DFT (PBEsol) gives TaPt₂Te₆ (space group C2/m) a heat of formation of -0.27 eV atom⁻¹.

DFT (PBE) gives Mo₄Fe₂C (space group Fd3̄m) a heat of formation of -0.04 eV atom⁻¹.

DFT (PBE) predicts that NaCrO2 (space group R-3m) has a heat of formation of -1.60 eV atom⁻¹. Experiment gives NaCrO2 (hexagonal, R-3m) a formation enthalpy of -876.5 kJ/mol (298 K).

DFT (PBE) predicts that GeSiO₄ (space group Pmn2₁) (remark: doubtful: it includes the strain energy of another functional's geometry) has a heat of formation of -2.03 eV atom⁻¹.

DFT (PBEsol) gives rock-salt TiN a heat of formation of -1.96 eV atom⁻¹. As measured, it has a formation enthalpy of -336.4 kJ/mol, or -1.743 eV/atom (cubic, 298 K).

DFT (r2SCAN) predicts that TaNbO₄ (space group Pmmm) has a heat of formation of -2.82 eV atom⁻¹.

SevenNet-0 (machine-learned potential) predicts that BaLaAlO₄ (space group I4mm) has a heat of formation of -3.08 eV atom⁻¹.

PBEsol+D3 gives MgPbAs2 (space group P3m1) a heat of formation of -0.08 eV atom⁻¹.

DFT (r2SCAN) gives PbHgF3 (space group R3c) a heat of formation of -1.81 eV atom⁻¹.

DFT (PBEsol) predicts that CoNiCuAl₃ (space group Pm) has a heat of formation of -0.51 eV atom⁻¹.

r²SCAN+rVV10 gives MoTi₂Al (space group Fm3̄m) a heat of formation of -0.36 eV atom⁻¹.

MACE-MPA-0 (machine-learned potential) predicts that Zn₈Se₂Te₃S₃ (space group Pm) has a heat of formation of -0.62 eV atom⁻¹.

DFT (PBEsol) gives MgCd₂O₃ (space group Cmc2₁) a heat of formation of -1.58 eV atom⁻¹.

MACE-MPA-0 (machine-learned potential) gives In₃P₂As (space group I4̄m2) a heat of formation of -0.24 eV atom⁻¹.

DFT (PBE) predicts that TaNbS5 (space group I4mm) has a heat of formation of -0.54 eV atom⁻¹.

PET-OMAD-S (machine-learned potential) predicts that Au3Zn (space group Pm-3m) has a heat of formation of -0.15 eV atom⁻¹.

DFT (r2SCAN) predicts that TlAuS₂ (space group P6₃/mmc) (remark: doubtful: it includes the strain energy of another functional's geometry) has a heat of formation of -0.03 eV atom⁻¹.

SevenNet-l3i5 (machine-learned potential) gives SiCO₄ (space group P4/nbm) a heat of formation of -0.85 eV atom⁻¹.

DFT (LDA) predicts that SiO₂ (space group Pccn) (remark: doubtful: it includes the strain energy of another functional's geometry) has a heat of formation of -3.01 eV atom⁻¹. When SiO2 (low quartz, P3121) is measured, the formation enthalpy is -910.86 kJ/mol (298.15 K, fluorine combustion calorimetry).

PBE+D3(BJ) predicts that WMoS₄ (space group P3̄m1) has a heat of formation of -0.99 eV atom⁻¹.

DFT (LDA) predicts that Pb₄SSe₃ (space group P4/mmm) has a heat of formation of -0.54 eV atom⁻¹.

AM05 predicts that AuCoSn₂ (space group Pmma) (remark: doubtful: it includes the strain energy of another functional's geometry) has a heat of formation of -0.15 eV atom⁻¹.

DFT (r2SCAN) gives Cs₂TaNbO₆ (space group Fm3̄m) a heat of formation of -2.58 eV atom⁻¹.

optB86b-vdW gives AgGaSeTe (space group P4mm) (remark: doubtful: it includes the strain energy of another functional's geometry) a heat of formation of 0.06 eV atom⁻¹.

PW91 predicts that La₅YO₉ (space group P3m1) (remark: doubtful: it includes the strain energy of another functional's geometry) has a heat of formation of -3.51 eV atom⁻¹.

SevenNet-l3i5 (machine-learned potential) gives Ga₂Se₂Te (space group R3m) (remark: doubtful: it includes the strain energy of another functional's geometry) a heat of formation of -0.33 eV atom⁻¹.

MACE-MPA-0 (machine-learned potential) predicts that Li₂PdO₂ (space group C2/c) has a heat of formation of -1.19 eV atom⁻¹.

DFT (PBE) predicts that MgSiP₂ (space group Pna2₁) has a heat of formation of -0.44 eV atom⁻¹.

DFT (PBE) gives Sc₂SSe₂ (space group P6̄m2) a heat of formation of -1.53 eV atom⁻¹.

MACE-MPA-0 (machine-learned potential) predicts that Pb₃Sn₂O₇ (space group Cmcm) has a heat of formation of -1.46 eV atom⁻¹.

SevenNet-0 (machine-learned potential) gives PdN6H12O4 (space group C2/m) (remark: doubtful: it includes the strain energy of another functional's geometry) a heat of formation of -0.43 eV atom⁻¹.

DFT (PBE) predicts that Zr3MoSe4Te4 (space group P3m1) (remark: doubtful: it includes the strain energy of another functional's geometry) has a heat of formation of -0.81 eV atom⁻¹.